Calculated properties

Compound, System, Theory, Remark, Result
the gas-phase reaction NbH(OEt)4 → Nb(OEt)3 + EtOH, -, transition-state theory on CCSD(T)//PBE0-D3(BJ), not checked against measurements; the saddle lies below the separated products, lg(k∞/s⁻¹) at T = 200 °C -8.2; lg(k∞/s⁻¹) at T = 300 °C -4.4; lg(k∞/s⁻¹) at T = 400 °C -1.7
Al substituting for Co at the coincidence interface of Si-terminated CoSi2(111) with two sheets of graphene, "most stable site, one solute atom per 1.10 nm², matched at 3:7 surface cells, rotated by 10.9°, graphene strained by 0.1% and 0.1%", r²SCAN+rVV10, "an idealized interface, with no sites tried inside the graphene", minimum Al-Si distance from the solute 2.43 Å; Bader partial charge of the Al impurity atom 1.70 e; Voronoi cell volume of the Al solute 17.8 Å^3
appearance of Cl⁺ from gaseous BF2Cl under electron impact (co-products: BF2 + 2 e⁻), -, r²SCAN-D4//ωB97X-D3(BJ), not checked against measurements, minimum energy thermochemically required for the reaction at 0 K 18.15 eV
beta-gallia, "Ni dopant on a Ga site, on the Ga site with 6 O neighbours at a mean 2.00 Å, net spin 1 μB at charge 0 and 2 μB at charge -1", DD-r²SCAN, such values missed their lab check, "energy released on relaxing charge state 0 from the equilibrium geometry of charge state -1 to its own 1.09 eV; S (q = 0, from the q = -1 geometry) 21; effective phonon energy ħΩ in charge state 0, along the 0/-1 configuration coordinate 46 meV; energy released on relaxing charge state -1 from the equilibrium geometry of charge state 0 to its own 1.26 eV; S (q = -1, from the q = 0 geometry) 26; effective phonon energy ħΩ in charge state -1, along the 0/-1 configuration coordinate 43 meV"
first transition state in the aqueous cleavage of the Si-N bond of Si(NHSiH3)3-NH2 (a cluster model of silicon nitride) by HF with acetic acid, "3 further explicit waters, etchant at 1 mol/L, its parts already together, associative path; at this point: Si-F forms", B3LYP-D4/C-PCM, -, interatomic distance r(Si-N) for the bond to the departing group 1.845 Å; imaginary frequency magnitude 119 cm-1; length of the forming Si–F bond 2.203 Å; angle between the forming bond and the leaving-group bond 78 degrees
vanadium-doped 2H-WSe2 (P63/mmc) at a doping level of 5.0×10²⁰ atoms/cm³ (3.12% W-site substitution), "bulk layered crystal, periodic array of neutral dopants, at the undoped r2SCAN+rVV10 lattice, no spin-orbit coupling", LAK on r²SCAN+rVV10 geometries, not checked against measurements, "ΔE_VBM (doped minus undoped, host cores aligned) 0.073 eV; retained spectral weight at the valence band maximum (VBM) 96 %; VBM weight on V 7.2 %; conduction-band shift ΔE_c relative to the undoped crystal, aligned at the host cores 0.026 eV; fraction of spectral weight preserved at the conduction band edge 99 %; CBM weight on V 3.6 %"
amorphous Si3N4 surface with 4.3 NH2 nm⁻² and 4.3 NH nm⁻², "MoCl5 adsorbed on a full inhibitor layer of acetic acid (bound by AcOH + NH2* → C2H3O2* + NH3; 4.3 per nm²), less one molecule per cell,, 1.16 nm² cell", rev-vdW-DF2//r²SCAN+rVV10, not checked against measurements; one patch of a glass that a learned potential made; the slab has a lower form, molecular adsorption energy (negative if bound) -1.14 eV
low-density a-InGaZnO4 (ρ = 5.24 g/cm³), "In atom (neighbours O at 2.05, 2.07, 2.11, 2.15 and 2.17 Å; nearest metal Zn at 3.05 Å; 3.72 Å from the defect) at interstitial H (charge 0; as H on metal; nearest metals Zn at 1.8 Å, In at 2.7 Å, In at 3.0 Å, Zn at 3.4 Å and Zn at 3.5 Å)", DFT (r2SCAN), a learned potential made the glass; this method's Ga and In couplings were 30 to 70% too small in two measured radicals; the isotropic part lacks core polarization; this form is never the stable one in HSE06, ¹¹⁵In Fermi contact hyperfine coupling -37.9 MHz; ¹¹⁵In hyperfine coupling tensor principal component (smallest in magnitude) -37.3 MHz; ¹¹⁵In A-tensor principal value (middle by absolute value) -37.5 MHz; principal ¹¹⁵In hyperfine coupling constant of greatest magnitude -38.8 MHz